First-principles data

## Al2AsS3Sc2 [Imm2]
GGA-PBEsol results
volume: 17.7 Å3/atom

## CInV2 [P6_3/mmc]
r2SCAN+rVV10 results
volume: 13.2 Å3/atom